Calculated properties

[DFT (r2SCAN)] Ti at the Ru(0001)/N-terminated WC-type TaN(0001) coincidence interface, A = 1.01 nm² per solute, coincidence lattice of 16:13 surface meshes, azimuthal rotation 13.9°, TaN strained by 2.2% and 2.2% (remark: not checked against measurements; an idealized interface, with no sites tried inside the TaN; the fracture surfaces are metastable): free-surface segregation energy, solute on the TaN fracture surface, referenced to a substitutional site in bulk ruthenium (negative if bound) = -2.91 eV